Compound & Space group & System & Method & Remark & Result & experiment \\
\hline
In2Cs2As2S & - & (110) film, thickness ≈ 12 Å, indices referred to the ordered cell, Rb substituted for the outermost Cs & LDA & - & CBM depth below vacuum 2.53 eV & - \\
CuRu4Ta3 & Pmmm & neutral Ta vacancy (14-fold site), relative to the pure elements, supercell of 32 atoms & PBEsol & - & E_form 3.11 eV & - \\
AlPdGd & - & (10-10) film, roughly 12 Å in thickness, outermost Gd sites occupied by Sc & PBEsol & - & average nearest-neighbor distance ⟨d_NN⟩ 2.681 Å; geometric thickness (center to center of the outermost atoms) 10.40 Å; minimum distance d_min from a substitution site to any atom in the rest of the slab 2.596 Å & - \\
InAu2Mg3 & Pmc21 & neutral In vacancy, relative to the pure elements, supercell of 24 atoms & PBEsol & - & E_form 0.84 eV & - \\
Pt2VTa5 & P-4m2 & Pd-on-Pt substitution, 1 of 8 replaced & PBEsol & - & DOS within ~0.4 eV of E_F 1.036 states/eV per atom; degree of spin polarisation around E_F 4.95 %; total magnetization of the cell 2.313 Bohr magnetons; max. atomic spin moment m_s 0.486 Bohr magnetons & - \\
TiNiSi-type SnPdLa & - & (001)-oriented surface, 4.0 Å thick film & HSE06 & - & calculated band gap E_g 0.00 eV & - \\
Ni7Co2 & P-31m & - & MACE-MPA-0 (machine-learned potential) & - & average volume per atom 11.0 Å3/atom & - \\
ZnSc6Te2 & P-62m & (10-10)-oriented surface, 20.0 Å thick film & PET-OMat-S (machine-learned potential) & - & surface formation energy 0.76 J m-2 & - \\
SrPbTi2O6 & C2/m & neutral Sr vacancy, 40-atom cell & PBEsol & doubtful & calculated max. energy gap near E_F 1.281 eV & Pb0.5Sr0.5TiO3 (alloy): optical gap = 3.55 eV (film) \\
Sr2Ir3AgGe4 & C222 & neutral Ir vacancy (4-fold site), 30-atom cell, from the pure elements & rev-vdW-DF2 & doubtful: it includes the strain energy of another functional's geometry & E_form 0.40 eV & - \\
RhY3Ge3 & P-1 & As-on-Ge substitution (next to 1 Ge, 3 Rh and 5 Y), 1 of 12 replaced & r2SCAN & - & DOS within ~0.4 eV of E_F 0.499 states/eV per atom & - \\
WCo2Ni & I-4m2 & (100) surface, 7.1 Å film & r2SCAN & - & DOS within ~0.2 eV of E_F 0.719 states/eV per atom; degree of spin polarisation around E_F -26.97 %; max. atomic spin moment m_s 1.897 Bohr magnetons & - \\
GaTi3C & P4/mbm & (100)-oriented surface, 5.8 Å thick film & HISS & doubtful: it includes the strain energy of another functional's geometry & surface formation energy 2.42 J m-2 & - \\
GaCu2Ni3 & P-3m1 & Ag-on-Cu substitution, 1 of 12 replaced & r2SCAN & - & DOS within ~0.4 eV of E_F 0.482 states/eV per atom & - \\
SnFe8 & I4/mmm & (001)-oriented surface, 3.6 Å thick film & r2SCAN & - & magnetic moment per atom 2.57 μB/atom & - \\
Bi2SbGaTe6 & Pm & sheet, 1L & HSEsol & - & calculated min. direct gap 0.968 eV & - \\
In3La5O & Fmmm & - & HISS & doubtful: the average over energy may be far from the value at the Fermi level itself, and can even change the other way & DOS within ~0.4 eV of E_F 0.574 states/eV per atom & - \\
GaRh2YSi & P4/nmm & Zr-on-Y substitution, 1 of 8 replaced & r2SCAN & doubtful & substitution energy E_sub 0.91 eV & - \\
Cu4CsS3 & P4/mmm & neutral Cs vacancy, relative to the pure elements, supercell of 32 atoms & r²SCAN+SOC & doubtful: it includes the strain energy of another functional's geometry & E_form 2.55 eV & - \\
Sr3Pd4Sn7 & P-1 & neutral Sn vacancy (12-fold site), 28-atom cell, from the pure elements & PBEsol & - & E_form 1.29 eV & - \\
CoRu3 & P63/mmc & (10-10)-oriented surface, 9.1 Å thick film & mBEEF & - & magnetic moment per atom 0.52 μB/atom & - \\
Y2Pt2Bi & P4/mbm & (100) surface, 7.9 Å film & r2SCAN & doubtful & DOS within ~0.2 eV of E_F 0.367 states/eV per atom & - \\
Zr2Si & P31m & Sn-on-Si substitution (site 1 of 2), 1 of 9 replaced & r2SCAN & - & DOS within ~0.4 eV of E_F 0.712 states/eV per atom & - \\
Pt8Co & I4/mmm & (110)-oriented surface, 5.8 Å thick film & PBEsol & - & magnetic moment per atom 0.38 μB/atom & - \\